Calculated properties

| crystal | system | functional | remark | electron impact energy at maximum σ<sub>ion</sub> [eV] |
|---|---|---|---|---|
| gaseous Si(iBu)Cl2 | name: dichloro(isobutyl)silicon | binary-encounter-Bethe (BEB) theory on G0W0 levels//ωB97X-D3(BJ) | not checked against measurements | 69 |
| gaseous N2 | name: nitrogen | binary-encounter-Bethe (BEB) theory on G0W0 levels//ωB97X-D3(BJ) | not checked against measurements | 98 |
| gaseous BiH2 | name: bismuth dihydride | binary-encounter-Bethe (BEB) theory on G0W0 levels//ωB97X-D3(BJ) | not checked against measurements | 49 |
| gaseous PF3 | name: phosphorus trifluoride | binary-encounter-Bethe (BEB) theory on G0W0 levels//ωB97X-D3(BJ) | not checked against measurements | 108 |
| gaseous GeMe3(SMe) | name: (methanethiolato)trimethylgermane | binary-encounter-Bethe (BEB) theory on G0W0 levels//ωB97X-D3(BJ) | not checked against measurements | 66 |
| gaseous Si(allyl)(OMe)3 | name: (allyl)trimethoxysilane | binary-encounter-Bethe (BEB) theory on G0W0 levels//ωB97X-D3(BJ) | not checked against measurements | 78 |
| gaseous SiH3(NEt2) | name: (diethylamino)silane | binary-encounter-Bethe (BEB) theory on G0W0 levels//ωB97X-D3(BJ) | not checked against measurements | 70 |
| gaseous BaMe | name: methylbarium | binary-encounter-Bethe (BEB) theory on G0W0 levels//ωB97X-D3(BJ) | not checked against measurements; too low, as an outer core shell is left out | 38 |
| gaseous PhCOOH | name: benzoic acid | binary-encounter-Bethe (BEB) theory on G0W0 levels//ωB97X-D3(BJ) | not checked against measurements | 79 |
| gaseous NI3 | name: nitrogen triiodide | binary-encounter-Bethe (BEB) theory on G0W0 levels//ωB97X-D3(BJ) | not checked against measurements | 56 |
| gaseous AsH2(NEtMe) | name: (ethylmethylamino)arsine | binary-encounter-Bethe (BEB) theory on G0W0 levels//ωB97X-D3(BJ) | not checked against measurements | 69 |
| gaseous SnCl2(OMe) | name: dichloro(methoxo)tin | binary-encounter-Bethe (BEB) theory on G0W0 levels//ωB97X-D3(BJ) | not checked against measurements | 70 |
| gaseous AlMe2(NCO) | name: (isocyanato)dimethylaluminium | binary-encounter-Bethe (BEB) theory on G0W0 levels//ωB97X-D3(BJ) | not checked against measurements | 76 |
| gaseous AlH(OSiMe3) | name: hydrido(trimethylsiloxo)aluminium | binary-encounter-Bethe (BEB) theory on G0W0 levels//ωB97X-D3(BJ) | not checked against measurements | 68 |
| gaseous GeClI3 | name: chlorotriiodogermane | binary-encounter-Bethe (BEB) theory on G0W0 levels//ωB97X-D3(BJ) | not checked against measurements | 56 |
| gaseous GeMe3(dmp) | name: (3-dimethylaminopropyl)trimethylgermane | binary-encounter-Bethe (BEB) theory on Hartree-Fock orbitals with an ωB97M-V threshold | not checked against measurements | 73 |
| gaseous SeHCl | name: chlorohydridoselenium | binary-encounter-Bethe (BEB) theory on G0W0 levels//ωB97X-D3(BJ) | not checked against measurements | 62 |
| gaseous Si(OH)(OEt)3 | name: triethoxy(hydroxy)silane | binary-encounter-Bethe (BEB) theory on G0W0 levels//ωB97X-D3(BJ) | not checked against measurements | 80 |
| gaseous AlCpMe2 | name: (cyclopentadienyl)dimethylaluminium | binary-encounter-Bethe (BEB) theory on G0W0 levels//ωB97X-D3(BJ) | not checked against measurements | 68 |
| gaseous HNEtMe | name: ethylmethylamine | binary-encounter-Bethe (BEB) theory on G0W0 levels//ωB97X-D3(BJ) | not checked against measurements | 74 |
| gaseous SiHFBr | name: bromofluorosilyl radical | binary-encounter-Bethe (BEB) theory on G0W0 levels//ωB97X-D3(BJ) | not checked against measurements | 70 |
| gaseous SnFCl2 | name: dichlorofluorotin | binary-encounter-Bethe (BEB) theory on G0W0 levels//ωB97X-D3(BJ) | not checked against measurements | 73 |
| gaseous GaFCl | name: chlorofluorogallium | binary-encounter-Bethe (BEB) theory on G0W0 levels//ωB97X-D3(BJ) | not checked against measurements | 84 |
| gaseous Si(OH)(OtBu)2 | name: bis(tert-butoxo)(hydroxo)silicon | binary-encounter-Bethe (BEB) theory on G0W0 levels//ωB97X-D3(BJ) | not checked against measurements | 77 |